Simulation summary

With r²SCAN, we obtain for Sr6AgAu5 [Cmmm] an ε′(633 nm) of -2.4 and an absorptive part ε<sub>2</sub> of the complex permittivity for 633 nm light of 5.1. Calculations on the magnesium rhodium palladium germanide Mg<sub>4</sub>RhPdGe<sub>2</sub> [P-6m2, #187] with r²SCAN yield a ρ × λ (worst axis) of 503 ×10⁻¹⁶ Ω m². Calculations on the Ba-Sr-Pt compound Ba<sub>2</sub>SrPt<sub>2</sub> [C2/m, #12] with r²SCAN yield a shortest Pt–Pt distance of 2.92 Å, a shortest Ba–Pt distance of 3.11 Å and a shortest Sr–Pt distance of 3.18 Å. With r²SCAN+U, we obtain for UBrF<sub>2</sub> [Cmcm, #63] an E<sub>f</sub> of -3.28 eV/atom. Calculations on the copper zirconium telluride CuZrTe<sub>2</sub> [P2<sub>1</sub>/m, #11] with r²SCAN+rVV10 yield a mean Bader atomic volume of copper of 14.8 Å³, a mean Bader atomic volume of zirconium of 15.9 Å³ and a mean Bader atomic volume of tellurium of 34.1 Å³. With r²SCAN, we obtain for the Ca-Ni-Sn compound CaNi<sub>5</sub>Sn [Pnma, #62] a shortest Ni–Ni distance of 2.40 Å, a shortest Ni–Sn distance of 2.57 Å and a shortest Ca–Ni distance of 2.79 Å. Calculations on Tl2AgTaS4 [P21/c] with r²SCAN+rVV10 yield an electric field gradient V<sub>zz</sub> at Ag of -4.44 ×10²¹ V/m², a η<sub>Q</sub>(Ag) of 0.95, an electric field gradient V<sub>zz</sub> at Ta of 7.54 ×10²¹ V/m², a η<sub>Q</sub>(Ta) of 0.24, a magnitude of the Ta quadrupole coupling constant of 578 MHz and a highest pure quadrupole resonance frequency of tantalum of 123 MHz. Calculations on the Ca-Ag-Zn-Al compound CaAg<sub>4</sub>Zn<sub>2</sub>Al [R-3m, #166] with r²SCAN yield an absorption cross section per unit volume of a small sphere in water from 400 to 700 nm of 18 μm²/μm³ and an absorption cross section per unit volume of a small sphere in water from 700 to 1350 nm of 2.5 μm²/μm³. With r²SCAN, we obtain for Y2Ni17 [R-3m] a shortest Ni–Ni distance of 2.34 Å and a shortest Y–Ni distance of 2.89 Å. With r²SCAN, we obtain for the Zr-Rh-In compound ZrRh<sub>5</sub>In<sub>4</sub> [P4/mmm, #123] a shortest Zr–Rh distance of 2.77 Å and a shortest Rh–In distance of 2.78 Å. Calculations on the cesium cobalt fluoride Cs<sub>2</sub>CoF<sub>4</sub> [I4/mmm, #139] with HSE yield a max. abs. magnetic moment per Co atom (within atomic spheres) of 2.63 Bohr magnetons. Calculations on the Ba-Zn-Al compound Ba<sub>2</sub>ZnAl<sub>7</sub> [P-4m2, #115] with r²SCAN yield a shortest Al–Al distance of 2.69 Å, a shortest Zn–Al distance of 2.69 Å and a shortest Ba–Al distance of 3.48 Å.